First-principles data

Q: What does PET-MAD-S 1.6+D3(BJ) (machine-learned potential) give for orthorhombic CdHgSeTe [Pmm2]?
A: The ΔH_f is -0.42 eV/atom.

Q: What does r2SCAN+SOC give for cubic TaW2Ru [Fm-3m]?
A: The DOS within ~0.2 eV of E_F is 0.821 states/eV per atom and the Fermi velocity averaged over the Fermi surface is 3.503 10⁵ m/s.

Task: estimate the rev-vdW-DF2 result for monoclinic BaVI4 [P2/m].
Answer: bulk modulus K 14 GPa

Task: estimate the BLYP result for rhombohedral Hf2V3Rh [R-3m].
Answer: DOS within ~0.2 eV of E_F 0.794 states/eV per atom

Q: What does SevenNet-l3i5 (machine-learned potential) give for hexagonal CoNiPt2 [P-6m2] (remark: without LO-TO splitting)?
A: The highest-frequency Γ mode without LO–TO splitting is 268 cm⁻¹.

Task: estimate the DFT (LDA) result for BaS [Pm-3m].
Answer: hole effective mass (harmonic mean over directions) 0.441 m_e

Q: What does PET-OMAD-S (machine-learned potential) give for monoclinic LiIn2S3I [Cm]?
A: The minimum optical phonon frequency ω_min at the Γ point (imaginary modes negative) is 28.45 cm⁻¹.

Q: What does DFT-PBEsol give for Ta4W5 [I4/mmm]?
A: The minimum optical phonon frequency ω_min at the Γ point (imaginary modes negative) is 110.7 cm⁻¹.

Q: What does DFT (r2SCAN) give for orthorhombic NiZn2O4 [Imma] (-0.75% biaxial strain in the (010) plane)?
A: The calculated band-gap energy is 0.00 eV.

Q: What does DFT-PBEsol give for Bi2O3 [P31c] (-1.2% biaxial strain in the (0001) plane)?
A: The lattice constant a is 7.589 Å, the lattice parameter c is 6.017 Å, the ρ_calc is 10.31 g/cm³, the average nearest-neighbour interatomic distance is 2.160 Å, the min. Bi–1NN distance is 2.158 Å and the longest Bi bond length in the first coordination shell is 2.467 Å.
As measured, unstrained Bi2O3 (α (bismite), P21/c) has a density of 9.371 g/cm³ (298 K, X-ray density).

Task: estimate the mTASK result for Mg2C3 [Pnnm] (at 3 GPa) (remark: doubtful).
Answer: hole effective mass (harmonic mean over directions) 1.238 m_e

Q: What does WC give for Cs4CuHgAs2 [C2/m] (remark: doubtful: it includes the strain energy of another functional's geometry)?
A: The ΔH_f is -0.37 eV/atom.

Q: What does DFT-PBEsol give for orthorhombic BeHgCuSe3 [Imm2]?
A: The ΔH_f is -0.31 eV/atom.

Q: What does optB86b-vdW give for trigonal VPt3S3Se5 [P3m1]?
A: The DOS within ~0.4 eV of E_F is 0.387 states/eV per atom, the spin polarisation near the Fermi level is 48.79 % and the largest local magnetic moment (spin contribution) is 1.369 μ_B.

Q: What does DFT (r2SCAN) give for orthorhombic BiSbO2Se [Cmmm] (-1.5% biaxial strain in the (001) plane)?
A: The V/N is 17.5 Å^3/atom.

Task: estimate the DFT (r2SCAN) result for tetragonal BiPb2TaO6 [I4/m].
Answer: electron band mass 0.41 m_e